Fe4Pt5 [I4/mmm] by PET-OMat-S (machine-learned potential) => minimum optical phonon frequency ω_min at the Γ point (imaginary modes negative) 67.35 1/cm
Au8Ag3Al2 [Cmmm] by MACE-MPA-0 (machine-learned potential) => minimum optical phonon frequency ω_min at the Γ point (imaginary modes negative) 26.16 1/cm
Sn4PtS10 [C2/m] by SevenNet-0+D3(BJ) (machine-learned potential) => minimum optical phonon frequency ω_min at the Γ point (imaginary modes negative) 30.34 1/cm
CsMnBiCl6 [P312] by MACE-MPA-0 (machine-learned potential) => minimum optical phonon frequency ω_min at the Γ point (imaginary modes negative) 32.47 1/cm
HgZn2S2Te [Imm2] by PET-MAD-S 1.6 (machine-learned potential) => minimum optical phonon frequency ω_min at the Γ point (imaginary modes negative) 37.12 1/cm
Sc4Co2Cu [R-3m] by PBEsol => minimum optical phonon frequency ω_min at the Γ point (imaginary modes negative) 119.6 1/cm
FeCo4Ni [P3m1] by PET-OMat-S (machine-learned potential) => minimum optical phonon frequency ω_min at the Γ point (imaginary modes negative) 72.97 1/cm
Ba4LaO5 [I4] by SevenNet-l3i5 (machine-learned potential) => minimum optical phonon frequency ω_min at the Γ point (imaginary modes negative) 70.97 1/cm
MgZr3Ti2 [P4/mmm] by PBEsol => minimum optical phonon frequency ω_min at the Γ point (imaginary modes negative) 66.60 1/cm
ZrTaCoSi2 [I-4m2] by r2SCAN => minimum optical phonon frequency ω_min at the Γ point (imaginary modes negative) 115.4 1/cm
ordered In0.6Ga0.4P0.8Sb0.2 [R3m] by PET-OMAD-S (machine-learned potential) => minimum optical phonon frequency ω_min at the Γ point (imaginary modes negative) 27.73 1/cm
CaPtGeSi2 [I4mm] by MACE-MPA-0 (machine-learned potential) => minimum optical phonon frequency ω_min at the Γ point (imaginary modes negative) 79.02 1/cm
Co3Ni [I4/mmm] by EAM (force field) => minimum optical phonon frequency ω_min at the Γ point (imaginary modes negative) 200.3 1/cm
ordered Cd0.2Hg0.8S [Cm] by Stillinger-Weber (force field) => minimum optical phonon frequency ω_min at the Γ point (imaginary modes negative) 60.83 1/cm
Pt2Cu3 [P42/m] by PBEsol => minimum optical phonon frequency ω_min at the Γ point (imaginary modes negative) 91.43 1/cm
Hf2ZrTiN2 [Amm2] by MACE-MPA-0 (machine-learned potential) => minimum optical phonon frequency ω_min at the Γ point (imaginary modes negative) 44.13 1/cm
W2IrRh [I4/mmm] by PBEsol => minimum optical phonon frequency ω_min at the Γ point (imaginary modes negative) 131.0 1/cm
Zr2ZnIn [P4/mmm] by PBEsol => minimum optical phonon frequency ω_min at the Γ point (imaginary modes negative) 98.11 1/cm
TaIr2 [I4_1/amd] by PET-OMat-S (machine-learned potential) => minimum optical phonon frequency ω_min at the Γ point (imaginary modes negative) 47.64 1/cm
ordered CdSn0.5Ge0.5P2 [I-4] by PET-MAD-S 1.6 (machine-learned potential) => minimum optical phonon frequency ω_min at the Γ point (imaginary modes negative) 62.49 1/cm
SrSc2In3 [P4/mmm] by MACE-MPA-0 (machine-learned potential) => minimum optical phonon frequency ω_min at the Γ point (imaginary modes negative) 62.87 1/cm
SrMgSe2 [R-3m] by PBEsol => minimum optical phonon frequency ω_min at the Γ point (imaginary modes negative) 115.7 1/cm
NiAgCu2 [R-3m] by EAM (force field) => minimum optical phonon frequency ω_min at the Γ point (imaginary modes negative) 52.41 1/cm
Y2RhZn6 [P-3m1] by SevenNet-0 (machine-learned potential) => minimum optical phonon frequency ω_min at the Γ point (imaginary modes negative) 37.12 1/cm